{"compound": "c-BN", "system": "missing nitrogen atom, charge 0, spin 1/2, about D2d symmetry, nucleus: B with 3 N at 1.53 to 1.60 Å, with the most spin, mean of 4 alike", "method": "r2SCAN on HSE06 geometries", "remark": "in a test radical the isotropic part was over 25% off the all-electron value", "isotropic ¹¹B hyperfine coupling constant [MHz]": 137, "dipolar hyperfine coupling T of ¹¹B (A∥ = a_iso + 2T) [MHz]": 14.3}